Relaxed structures from a DFT study of these cases:
- F on N's site with added H near the interface of Al2O3 on GaN(0001)
- F on N's site near the interface of Al2O3 on GaN(0001)

They can include metastable forms and reference structures, such as a clean host or a free molecule. Learned potentials proposed many of the starting structures, and made any amorphous part.

A periodic cell (Al52FGa75H4N74O79), relaxed in HSE06:
285
Lattice="11.4785 0 0 -0.4415 11.47 0 -0.3313 -0.3754 23.6772" pbc="T T T"
N 7.895 5.5 0.039
N 8.769 2.465 0.119
N 2.541 4.018 0.094
N 4.789 6.259 0.131
N 6.992 8.56 0.143
N 3.936 9.393 0.15
N 0.814 10.082 0.051
N 6.566 0.189 0.223
N 0.358 1.689 0.206
N 10.992 4.795 0.151
N 1.717 7.07 0.25
N 10.083 7.834 0.309
N 9.178 10.893 0.282
Ga 5.18 1.49 0.67
Ga 2.177 2.205 0.711
Ga 7.378 3.744 0.672
Ga 4.334 4.478 0.74
Ga 2.567 10.633 0.731
Ga 8.325 0.737 0.849
Ga 10.502 3.016 0.782
Ga 1.26 5.272 0.847
Ga 9.605 6.007 0.817
Ga 6.586 6.754 0.754
Ga 3.532 7.588 0.753
Ga 5.697 9.841 0.803
Ga 10.988 11.335 0.805
Ga 0.387 8.346 0.874
Ga 8.713 9.087 0.884
N 3.564 7.599 2.649
N 5.199 1.448 2.661
N 2.126 2.215 2.685
N 10.523 2.982 2.732
N 7.412 3.734 2.675
N 4.323 4.492 2.705
N 6.581 6.788 2.711
N 5.691 9.878 2.736
N 2.554 10.631 2.698
N 8.31 0.7 2.775
N 1.272 5.317 2.801
N 9.644 6.018 2.771
N 0.418 8.304 2.821
N 8.754 9.094 2.806
N 10.973 11.373 2.752
Ga 3.445 0.939 3.335
Ga 5.652 3.221 3.328
Ga 4.811 6.278 3.32
Ga 3.911 9.378 3.329
Ga 6.527 0.196 3.36
Ga 0.367 1.7 3.36
Ga 8.74 2.491 3.366
Ga 2.563 3.995 3.362
Ga 10.98 4.762 3.398
Ga 7.869 5.501 3.363
Ga 10.095 7.807 3.397
Ga 6.975 8.573 3.384
Ga 0.816 10.101 3.401
Ga 9.193 10.887 3.399
Ga 1.876 7.103 3.525
N 6.508 0.18 5.311
N 3.417 0.918 5.298
N 0.338 1.692 5.326
N 8.7 2.448 5.324
N 5.627 3.217 5.291
N 2.532 3.958 5.335
N 7.852 5.509 5.317
N 4.799 6.264 5.274
N 9.969 7.831 5.349
N 6.929 8.588 5.328
N 3.878 9.389 5.281
N 10.878 4.672 5.353
N 0.763 10.114 5.358
N 9.17 10.884 5.353
Ga 3.348 7.536 5.7
Ga 5.178 1.441 5.943
Ga 7.387 3.736 5.949
Ga 4.313 4.507 5.921
F 0.868 6.8 5.908
Ga 6.525 6.791 5.939
Ga 5.61 9.868 5.947
Ga 11.364 -0.058 6.005
Ga 8.259 0.672 5.965
Ga 2.109 2.152 5.985
Ga 10.444 2.907 5.988
Ga 9.601 6.017 5.981
Ga 8.664 9.109 5.974
Ga 2.547 10.606 5.969
Ga 1.114 4.946 6.127
Ga 0.09 8.511 6.119
N 3.349 7.545 7.766
N 8.262 0.656 7.919
N 5.153 1.442 7.892
N 2.078 2.177 7.946
N 7.393 3.732 7.901
N 4.288 4.497 7.865
N 9.586 6.014 7.933
N 6.51 6.808 7.886
N 8.726 9.088 7.928
N 5.594 9.867 7.895
N 2.503 10.617 7.917
N -0.103 -0.097 7.96
N 10.485 2.931 7.952
N 1.183 5.182 8.035
N 0.282 8.35 8.011
Ga 4.712 6.308 8.434
Ga 5.615 3.227 8.5
Ga 1.635 7.038 8.528
Ga 6.938 8.609 8.512
Ga 3.818 9.316 8.486
Ga 6.478 0.185 8.551
Ga 3.41 0.909 8.587
Ga 0.325 1.663 8.646
Ga 8.703 2.436 8.551
Ga 2.575 3.939 8.585
Ga 10.848 4.721 8.625
Ga 7.807 5.523 8.557
Ga 10.006 7.781 8.625
Ga 9.164 10.873 8.588
Ga 0.771 10.105 8.655
N 5.611 3.249 10.427
N 4.747 6.318 10.375
N 6.96 8.664 10.442
N 3.819 9.354 10.444
N 6.458 0.238 10.497
N 3.38 0.914 10.542
N 8.716 2.444 10.486
N 2.587 3.96 10.53
N 7.784 5.529 10.521
N 1.665 7.017 10.529
N 9.194 10.88 10.535
N 0.325 1.629 10.641
N 10.84 4.733 10.584
N 10.032 7.745 10.564
N 0.782 10.019 10.603
Ga 1.201 5.207 11.001
Ga 5.591 9.911 11.043
Ga 7.369 3.713 11.051
Ga 4.364 4.558 11.066
Ga 6.475 6.869 11.055
Ga 3.457 7.573 11.067
Ga 8.739 9.107 11.105
Ga 8.248 0.661 11.174
Ga 5.127 1.517 11.166
Ga 2.107 2.199 11.22
Ga 10.448 2.915 11.163
Ga 0.316 8.225 11.247
Ga 2.526 10.599 11.209
Ga 9.499 6.013 11.291
Ga -0.535 11.264 11.313
H 8.274 0.615 12.713
O 1.088 5.028 12.836
O 6.565 7.392 12.821
O 4.785 1.936 12.94
O 7.304 3.371 12.875
O 4.758 4.776 12.913
O 3.865 7.499 12.869
O 9.056 8.96 12.93
O 5.294 9.991 12.861
O 1.826 2.452 13.055
O 10.382 3 13.093
O 9.01 6.134 13.147
O -0.266 10.704 13.105
O 2.542 10.834 13.093
O 0.216 7.846 13.158
Al 5.593 3.304 13.745
Al 8.119 7.67 13.661
Al 0.501 3.589 13.795
Al 5.276 8.384 13.796
Al 8.708 2.909 13.896
Al 4.021 6.071 13.909
Al 0.831 6.375 13.939
Al 4.149 10.899 13.943
Al 10.557 9.193 14.075
Al 1.119 11.129 14.307
Al 2.835 2.398 14.535
O 8.653 1.331 14.748
O -0.295 5.234 14.829
O 2.424 6.199 14.757
O 6.959 8.622 14.847
Al 9.331 5.746 14.925
O 5.534 0.468 15.007
O 4.119 3.588 15.002
O 5.075 6.868 15.048
O 4.245 9.423 14.973
O 9.646 7.63 15.107
O 3.05 0.743 15.219
O 0.419 0.78 15.177
O 6.655 2.978 15.223
O 8.967 4.028 15.186
O 0.707 9.619 15.234
O 9.442 10.247 15.216
Al 10.144 0.502 15.366
O 1.351 3.144 15.362
Al 7.024 1.17 15.585
O 7.518 5.947 15.662
Al 7.962 9.637 15.933
Al 6.494 7.326 16.118
Al 7.462 4.224 16.296
Al 4.506 0.841 16.499
Al 2.423 6.489 16.507
O 7.26 11.093 16.547
Al 0.624 1.97 16.637
Al -0.163 5.064 16.632
Al 4.354 3.959 16.732
Al 4.068 9.158 16.663
O 10.328 1.444 16.835
O 2.585 8.216 16.844
O 0.751 6.489 16.9
Al 0.976 9.097 16.89
O 9.728 5.83 16.954
Al 9.617 7.615 17.029
O 7.967 8.277 17.077
O 6.155 1.433 17.2
O 3.824 2.366 17.289
O 5.323 8.051 17.349
O 5.929 4.516 17.381
O 3.245 5.221 17.413
O 10.77 8.903 17.44
O -0.016 3.552 17.506
O 3.982 10.753 17.459
O 8.514 3.823 17.774
Al 9.575 2.465 18.025
Al 7.161 0.366 18.069
O 1.503 1.394 18.116
O 1.557 9.856 18.473
Al 9.075 5.361 18.697
O 8.507 1.186 18.751
Al 3.315 2.331 18.98
O 9.705 7.218 18.996
Al 5.08 7.686 19.07
Al 10.286 9.313 19.122
Al 1.54 -0.016 19.207
Al 5.907 4.64 19.214
O 5.918 10.798 19.243
O 2.142 3.683 19.341
O -0.621 11.027 19.321
Al 0.318 3.474 19.386
O 10.725 4.968 19.436
Al 2.936 5.324 19.373
O 4.66 6.017 19.429
O 3.754 8.822 19.428
O 8.696 10.126 19.364
Al 4.098 10.664 19.355
O 10.569 2.204 19.505
O 1.685 6.649 19.459
O 3.393 0.612 19.594
Al 1.946 8.452 19.649
Al 9.87 0.508 19.682
O 4.82 3.274 19.678
O 7.557 5.206 19.709
Al -0.189 6.668 19.813
O 6.512 8.104 19.934
Al 7.125 9.696 19.867
O 0.119 8.501 20.08
O 1.592 -0.278 21.144
O 0.555 3.635 21.314
O 3.064 5.134 21.296
O 3.989 10.642 21.307
O 9.334 0.633 21.415
O 6.759 2.108 21.352
O 5.835 4.774 21.514
O 2.051 8.661 21.463
O 3.415 2.293 21.553
Al 5.261 2.947 21.562
O 8.996 3.863 21.596
O 10.799 6.316 21.559
O 7.259 9.763 21.634
Al 3.172 0.466 21.678
Al 7.633 5.133 21.653
O 8.048 6.926 21.73
O 4.85 7.651 21.73
O 10.047 9.263 21.752
Al 0.492 9.595 21.777
Al 8.371 2.143 21.91
Al 2.25 3.653 21.879
Al 10.636 4.525 21.945
Al 6.656 8.072 21.886
Al 4.506 5.898 21.951
Al 3.684 9.019 21.978
Al 8.783 10.479 22.141
Al 9.656 7.527 22.159
H 6.271 -0.207 22.882
H 0.004 1.292 22.865
H 1.339 6.707 22.91
N 5.282 2.871 23.649
N 3.109 0.524 23.654

A periodic cell (Al52FGa75H4N74O79, charge +1, net moment 1 μB), relaxed in HSE06:
285
Lattice="11.4785 0 0 -0.4415 11.47 0 -0.3313 -0.3754 23.6772" pbc="T T T"
N 7.863 5.5 0.04
N 0.793 10.104 0.025
N 8.741 2.462 0.111
N 2.529 4.005 0.067
N 10.951 4.789 0.109
N 6.961 8.559 0.149
N 6.541 0.181 0.23
N 0.337 1.697 0.19
N 4.757 6.264 0.153
N 3.909 9.38 0.169
N 1.685 7.071 0.265
N 10.035 7.836 0.278
N 9.155 10.895 0.276
Ga 5.16 1.489 0.667
Ga 2.16 2.197 0.693
Ga 7.354 3.741 0.665
Ga 4.313 4.471 0.736
Ga 2.546 10.634 0.728
Ga 8.302 0.738 0.843
Ga 10.473 3.014 0.76
Ga 1.22 5.227 0.762
Ga 9.577 6.005 0.787
Ga 6.562 6.753 0.757
Ga 3.512 7.588 0.766
Ga 0.321 8.384 0.785
Ga 5.673 9.839 0.811
Ga 10.962 11.35 0.787
Ga 8.681 9.093 0.871
N 5.185 1.448 2.662
N 2.112 2.209 2.669
N 10.505 2.983 2.716
N 7.397 3.734 2.673
N 4.304 4.496 2.708
N 1.23 5.268 2.736
N 9.619 6.019 2.746
N 6.536 6.791 2.725
N 3.466 7.578 2.72
N 0.339 8.354 2.736
N 2.54 10.625 2.704
N 10.953 11.384 2.735
N 8.292 0.699 2.772
N 8.724 9.097 2.8
N 5.654 9.864 2.753
Ga 1.684 7.071 3.111
Ga 3.434 0.943 3.336
Ga 5.642 3.22 3.327
Ga 4.774 6.269 3.332
Ga 6.512 0.197 3.357
Ga 0.353 1.707 3.353
Ga 8.728 2.49 3.364
Ga 2.555 3.974 3.363
Ga 10.937 4.752 3.39
Ga 7.845 5.5 3.35
Ga 10.05 7.805 3.365
Ga 6.957 8.574 3.391
Ga 3.88 9.377 3.357
Ga 0.794 10.132 3.391
Ga 9.179 10.892 3.39
F 1.803 7.576 5.069
N 6.524 0.197 5.309
N 3.428 0.927 5.298
N 0.344 1.703 5.314
N 8.734 2.468 5.321
N 5.639 3.232 5.291
N 2.541 3.956 5.319
N 10.931 4.73 5.341
N 7.86 5.515 5.306
N 4.763 6.283 5.294
N 10.062 7.803 5.325
N 6.962 8.586 5.338
N 3.897 9.382 5.317
N 0.772 10.139 5.344
N 9.183 10.881 5.342
Ga 5.186 1.453 5.947
Ga 4.303 4.49 5.935
Ga 6.558 6.786 5.948
Ga 11.375 -0.05 5.998
Ga 8.288 0.687 5.962
Ga 2.105 2.178 5.982
Ga 10.493 2.949 5.987
Ga 7.405 3.735 5.951
Ga 9.621 6.011 5.976
Ga 3.627 7.628 6.005
Ga 8.724 9.1 5.971
Ga 5.662 9.9 5.959
Ga 2.549 10.634 5.98
Ga 1.205 5.175 6.061
Ga 0.205 8.464 6.053
N 8.292 0.66 7.912
N 5.174 1.444 7.893
N 2.095 2.184 7.94
N 10.513 2.938 7.944
N 7.413 3.734 7.898
N 4.307 4.503 7.873
N 9.607 6.012 7.921
N 6.536 6.807 7.888
N 3.423 7.567 7.895
N 0.348 8.307 7.944
N 8.767 9.081 7.917
N 5.632 9.875 7.902
N 2.533 10.619 7.923
N -0.075 -0.102 7.951
N 1.204 5.212 8.025
Ga 8.732 2.442 8.547
Ga 5.637 3.226 8.507
Ga 4.774 6.278 8.505
Ga 6.977 8.61 8.52
Ga 6.512 0.199 8.559
Ga 3.426 0.924 8.592
Ga 0.347 1.664 8.645
Ga 2.581 3.948 8.577
Ga 10.882 4.726 8.614
Ga 7.838 5.519 8.564
Ga 1.67 7.024 8.569
Ga 10.051 7.772 8.604
Ga 3.866 9.371 8.556
Ga 0.796 10.092 8.636
Ga 9.192 10.873 8.584
N 5.633 3.251 10.428
N 4.781 6.313 10.416
N 6.99 8.662 10.445
N 6.487 0.242 10.5
N 3.399 0.918 10.542
N 8.739 2.448 10.478
N 2.606 3.963 10.526
N 7.811 5.529 10.52
N 1.697 7.022 10.547
N 10.07 7.746 10.544
N 3.853 9.368 10.483
N 9.219 10.879 10.525
N 0.345 1.63 10.635
N 10.865 4.735 10.575
N 0.804 10.011 10.585
Ga 1.221 5.206 11.009
Ga 7.392 3.713 11.055
Ga 4.381 4.547 11.087
Ga 6.512 6.867 11.078
Ga 3.488 7.579 11.09
Ga 8.773 9.105 11.1
Ga 5.634 9.918 11.067
Ga 8.28 0.666 11.174
Ga 5.15 1.517 11.168
Ga 2.125 2.203 11.224
Ga 10.47 2.918 11.161
Ga 2.541 10.608 11.22
Ga 9.528 6.015 11.289
Ga 0.341 8.227 11.26
Ga -0.512 11.265 11.307
H 8.318 0.619 12.712
O 1.098 5.03 12.839
O 6.591 7.396 12.833
O 4.802 1.936 12.934
O 7.317 3.367 12.874
O 4.773 4.776 12.924
O 3.888 7.503 12.885
O 9.083 8.96 12.923
O 5.328 9.994 12.877
O 1.833 2.456 13.056
O 10.391 3.002 13.089
O 9.03 6.137 13.139
O -0.242 10.708 13.097
O 2.558 10.835 13.098
O 0.232 7.849 13.16
Al 5.601 3.3 13.748
Al 8.146 7.677 13.671
Al 0.504 3.593 13.796
Al 5.299 8.384 13.81
Al 8.717 2.904 13.895
Al 4.036 6.071 13.92
Al 0.841 6.377 13.945
Al 4.166 10.893 13.943
Al 10.575 9.205 14.076
Al 1.131 11.137 14.317
Al 2.83 2.4 14.544
O 8.654 1.33 14.75
O -0.29 5.235 14.827
O 2.435 6.197 14.759
Al 9.337 5.741 14.919
O 6.971 8.625 14.853
O 5.531 0.473 15.009
O 4.118 3.584 15
O 4.255 9.421 14.974
O 5.089 6.868 15.058
O 9.644 7.626 15.104
O 3.041 0.744 15.223
O 0.419 0.78 15.188
O 6.658 2.978 15.223
O 8.971 4.025 15.185
O 0.707 9.619 15.233
O 9.447 10.25 15.216
Al 10.145 0.506 15.373
O 1.347 3.148 15.364
Al 7.023 1.172 15.586
O 7.53 5.949 15.665
Al 7.967 9.642 15.938
Al 6.505 7.328 16.125
Al 7.461 4.226 16.29
Al 4.501 0.841 16.497
Al 2.427 6.493 16.506
Al 0.62 1.981 16.642
Al -0.155 5.072 16.629
O 7.258 11.096 16.55
Al 4.343 3.957 16.728
Al 4.072 9.159 16.662
O 10.325 1.46 16.837
O 2.591 8.217 16.847
O 0.749 6.509 16.882
Al 0.973 9.083 16.887
O 9.735 5.827 16.964
Al 9.615 7.61 17.022
O 7.97 8.28 17.083
O 6.147 1.436 17.199
O 3.812 2.365 17.284
O 5.918 4.52 17.368
O 3.229 5.213 17.417
O 5.326 8.055 17.352
O 10.764 8.898 17.438
O 0 3.57 17.516
O 3.977 10.753 17.46
O 8.503 3.825 17.775
Al 9.549 2.46 18.029
Al 7.145 0.363 18.069
O 1.502 1.409 18.132
O 1.548 9.853 18.47
Al 9.061 5.359 18.699
O 8.491 1.182 18.753
Al 3.289 2.322 18.967
O 9.695 7.215 19.005
Al 5.067 7.684 19.065
Al 10.272 9.314 19.113
Al 1.529 -0.019 19.202
Al 5.888 4.64 19.192
O 5.905 10.796 19.246
O -0.634 11.028 19.31
Al 0.307 3.466 19.381
O 2.133 3.68 19.367
Al 2.924 5.325 19.37
O 4.645 6.017 19.428
O 3.741 8.818 19.435
O 8.684 10.123 19.374
Al 4.088 10.658 19.352
O 10.552 2.203 19.501
O 10.698 4.956 19.474
O 1.666 6.647 19.456
O 3.388 0.606 19.597
Al 1.935 8.45 19.646
Al 9.857 0.506 19.68
O 4.802 3.278 19.67
O 7.53 5.206 19.704
Al -0.201 6.669 19.815
O 6.489 8.105 19.943
Al 7.109 9.694 19.868
O 0.106 8.508 20.081
O 1.579 -0.276 21.133
O 0.533 3.618 21.313
O 3.041 5.143 21.302
O 3.977 10.632 21.318
O 9.317 0.635 21.413
O 6.728 2.092 21.352
Al 5.237 2.944 21.544
O 5.805 4.77 21.532
O 2.032 8.655 21.468
O 3.408 2.286 21.551
O 8.954 3.859 21.584
Al 7.598 5.13 21.639
O 10.782 6.326 21.561
O 7.237 9.76 21.639
Al 3.163 0.46 21.665
O 8.011 6.919 21.725
O 4.826 7.646 21.746
O 10.025 9.265 21.745
Al 0.471 9.6 21.748
Al 2.236 3.642 21.843
Al 8.342 2.137 21.898
Al 10.601 4.523 21.889
Al 6.627 8.072 21.882
Al 4.482 5.896 21.961
Al 3.662 9.013 21.984
Al 9.618 7.529 22.126
Al 8.762 10.48 22.131
H -0.017 1.302 22.849
H 6.245 -0.222 22.888
H 1.346 6.718 22.922
N 3.093 0.517 23.65
N 5.26 2.869 23.655

A periodic cell (Al52FGa75H5N74O79, charge +1), relaxed in r2SCAN:
286
Lattice="11.4785 0 0 -0.4415 11.47 0 -0.3313 -0.3754 23.6772" pbc="T T T"
N 7.87 5.497 0.029
N 0.8 10.104 0.022
N 8.746 2.463 0.102
N 2.533 4.008 0.071
N 10.955 4.788 0.105
N 4.775 6.257 0.124
N 6.971 8.56 0.139
N 3.923 9.396 0.15
N 6.549 0.189 0.219
N 0.344 1.694 0.192
N 1.696 7.071 0.248
N 10.041 7.835 0.275
N 9.164 10.895 0.279
Ga 5.165 1.492 0.665
Ga 2.165 2.2 0.7
Ga 7.359 3.74 0.662
Ga 4.32 4.475 0.731
Ga 6.571 6.754 0.748
Ga 3.539 7.595 0.718
Ga 2.552 10.635 0.727
Ga 8.309 0.74 0.839
Ga 10.478 3.011 0.755
Ga 1.222 5.23 0.759
Ga 9.581 6.005 0.786
Ga 0.327 8.383 0.78
Ga 5.685 9.845 0.8
Ga 10.971 11.346 0.793
Ga 8.687 9.092 0.871
N 3.516 7.593 2.649
N 5.185 1.45 2.661
N 2.114 2.22 2.681
N 10.509 2.974 2.712
N 7.395 3.731 2.669
N 4.303 4.502 2.707
N 1.229 5.278 2.735
N 9.621 6.014 2.743
N 6.55 6.793 2.715
N 0.351 8.34 2.734
N 5.67 9.873 2.741
N 2.543 10.625 2.705
N 10.966 11.372 2.743
N 8.299 0.697 2.768
N 8.734 9.096 2.797
Ga 1.734 7.081 3.047
Ga 3.433 0.945 3.337
Ga 5.638 3.223 3.326
Ga 7.847 5.497 3.347
Ga 4.787 6.28 3.318
Ga 3.897 9.381 3.338
Ga 6.518 0.202 3.354
Ga 0.355 1.699 3.357
Ga 8.728 2.488 3.36
Ga 2.549 3.993 3.365
Ga 10.935 4.745 3.383
Ga 10.055 7.799 3.371
Ga 6.965 8.577 3.387
Ga 0.803 10.107 3.403
Ga 9.185 10.889 3.392
F 2.129 7.486 4.888
N 6.525 0.213 5.306
N 3.408 0.944 5.301
N 0.344 1.676 5.321
N 8.713 2.458 5.318
N 5.615 3.238 5.291
N 2.496 4.038 5.337
N 10.877 4.679 5.331
N 7.847 5.503 5.302
N 4.785 6.29 5.285
N 10.013 7.798 5.324
N 6.956 8.592 5.336
N 3.926 9.43 5.303
N 9.185 10.879 5.344
N 0.781 10.05 5.359
Ga 5.176 1.456 5.948
Ga 4.295 4.514 5.938
Ga 6.567 6.788 5.946
Ga 11.39 -0.096 6.002
Ga 8.287 0.682 5.965
Ga 2.093 2.201 5.985
Ga 10.467 2.91 5.987
Ga 7.389 3.73 5.951
Ga 9.598 6.001 5.971
Ga 3.702 7.676 5.987
Ga 8.718 9.099 5.973
Ga 5.677 9.923 5.961
Ga 2.542 10.63 5.98
Ga 1.089 5.118 6.122
H 0.761 6.714 6.08
Ga 0.201 8.35 6.086
N 8.285 0.657 7.916
N 5.168 1.446 7.894
N 2.09 2.188 7.941
N 10.503 2.934 7.948
N 7.408 3.732 7.9
N 4.301 4.506 7.875
N 9.603 6.01 7.922
N 6.53 6.809 7.888
N 3.402 7.564 7.867
N 8.757 9.081 7.923
N 5.624 9.876 7.905
N 2.525 10.622 7.924
N -0.08 -0.103 7.954
N 0.326 8.327 8.002
N 1.202 5.197 8.058
Ga 5.631 3.227 8.51
Ga 4.763 6.284 8.501
Ga 6.969 8.612 8.524
Ga 6.504 0.2 8.565
Ga 3.42 0.924 8.592
Ga 0.34 1.661 8.646
Ga 8.723 2.437 8.555
Ga 2.582 3.944 8.592
Ga 10.866 4.72 8.632
Ga 7.832 5.519 8.566
Ga 1.651 7.032 8.583
Ga 10.036 7.774 8.622
Ga 3.854 9.369 8.553
Ga 0.787 10.097 8.649
Ga 9.187 10.871 8.589
N 5.628 3.25 10.431
N 4.771 6.318 10.412
N 6.982 8.661 10.449
N 6.479 0.244 10.506
N 3.395 0.917 10.544
N 8.732 2.442 10.488
N 2.605 3.961 10.537
N 7.805 5.529 10.524
N 3.845 9.365 10.481
N 9.212 10.88 10.531
N 0.342 1.63 10.637
N 10.859 4.733 10.588
N 1.692 7.021 10.558
N 10.057 7.744 10.56
N 0.798 10.018 10.598
Ga 1.219 5.205 11.014
Ga 7.387 3.713 11.058
Ga 4.379 4.551 11.086
Ga 6.503 6.865 11.08
Ga 3.48 7.58 11.1
Ga 8.763 9.107 11.109
Ga 5.627 9.917 11.068
Ga 8.271 0.659 11.189
Ga 5.142 1.519 11.177
Ga 2.121 2.199 11.229
Ga 10.466 2.913 11.166
Ga 2.536 10.607 11.223
Ga 9.521 6.013 11.301
Ga 0.333 8.231 11.265
Ga -0.519 11.268 11.316
H 8.299 0.592 12.721
O 1.106 5.031 12.845
O 6.58 7.39 12.838
O 4.785 1.949 12.944
O 7.317 3.368 12.879
O 4.787 4.789 12.916
O 3.875 7.502 12.895
O 9.069 8.965 12.932
O 5.326 9.994 12.878
O 1.826 2.449 13.06
O 10.391 3 13.094
O 9.022 6.131 13.145
O -0.255 10.714 13.105
O 2.555 10.839 13.098
O 0.224 7.855 13.165
Al 5.604 3.315 13.749
Al 8.135 7.676 13.676
Al 0.504 3.596 13.802
Al 5.29 8.382 13.815
Al 8.722 2.907 13.898
Al 4.026 6.062 13.929
Al 0.839 6.382 13.945
Al 4.164 10.896 13.944
Al 10.566 9.205 14.083
Al 1.13 11.149 14.313
Al 2.838 2.411 14.54
O 8.649 1.332 14.752
O -0.292 5.237 14.828
O 2.426 6.202 14.769
Al 9.338 5.74 14.924
O 6.961 8.625 14.86
O 5.533 0.476 15.009
O 4.113 3.62 14.991
O 4.246 9.422 14.975
O 5.081 6.86 15.067
O 9.65 7.629 15.106
O 0.415 0.792 15.18
O 3.042 0.752 15.222
O 6.647 2.985 15.229
O 8.976 4.02 15.194
O 0.712 9.632 15.233
O 9.44 10.248 15.226
Al 10.141 0.505 15.374
O 1.355 3.158 15.371
Al 7.021 1.178 15.593
O 7.529 5.949 15.654
Al 7.955 9.647 15.95
Al 6.499 7.322 16.134
Al 7.459 4.228 16.294
Al 4.498 0.848 16.497
Al 2.419 6.5 16.516
Al 0.618 1.982 16.638
Al -0.158 5.067 16.631
O 7.25 11.102 16.563
Al 4.346 3.977 16.723
Al 4.069 9.165 16.665
O 10.32 1.446 16.847
O 0.745 6.499 16.907
O 2.585 8.224 16.856
Al 0.978 9.114 16.891
O 9.731 5.831 16.964
Al 9.621 7.617 17.023
O 7.969 8.276 17.089
O 6.142 1.45 17.207
O 3.809 2.38 17.265
O 5.92 4.539 17.369
O 3.233 5.226 17.423
O 5.324 8.06 17.354
O 10.77 8.909 17.436
O -0.019 3.561 17.514
O 3.975 10.761 17.459
O 8.499 3.827 17.778
Al 9.554 2.466 18.031
Al 7.142 0.381 18.081
O 1.509 1.41 18.12
O 1.559 9.869 18.474
Al 9.061 5.367 18.696
O 8.488 1.198 18.767
Al 3.287 2.327 18.95
O 9.7 7.228 19.007
Al 5.073 7.686 19.068
Al 10.27 9.314 19.114
Al 1.532 -0.008 19.206
Al 5.892 4.641 19.197
O 5.905 10.804 19.25
O -0.628 11.029 19.31
Al 0.308 3.47 19.383
O 2.131 3.684 19.35
Al 2.924 5.327 19.368
O 4.648 6.02 19.442
O 3.75 8.825 19.439
O 8.682 10.132 19.354
Al 4.091 10.671 19.353
O 10.56 2.202 19.506
O 10.702 4.961 19.47
O 1.674 6.652 19.458
O 3.39 0.618 19.594
Al 1.943 8.456 19.643
Al 9.861 0.508 19.677
O 4.803 3.273 19.66
O 7.535 5.219 19.7
Al -0.191 6.675 19.812
O 6.505 8.102 19.933
Al 7.113 9.698 19.86
O 0.115 8.515 20.077
O 1.581 -0.265 21.137
O 6.729 2.074 21.341
O 0.538 3.617 21.312
O 3.039 5.141 21.297
O 3.985 10.648 21.314
O 9.328 0.635 21.413
Al 5.24 2.934 21.536
O 5.815 4.759 21.512
O 2.041 8.663 21.465
O 3.411 2.292 21.556
O 8.96 3.857 21.571
Al 7.607 5.132 21.632
O 10.795 6.328 21.56
O 7.242 9.766 21.632
Al 3.166 0.47 21.669
O 8.021 6.921 21.719
O 4.836 7.65 21.734
O 10.027 9.268 21.737
Al 0.476 9.604 21.746
Al 8.348 2.133 21.886
Al 2.238 3.644 21.852
Al 10.606 4.523 21.887
Al 4.492 5.896 21.933
Al 6.637 8.075 21.875
Al 3.675 9.023 21.969
Al 9.627 7.531 22.123
Al 8.766 10.484 22.135
H -0.003 1.293 22.847
H 6.252 -0.205 22.875
H 1.34 6.711 22.902
N 5.266 2.869 23.647
N 3.096 0.521 23.653
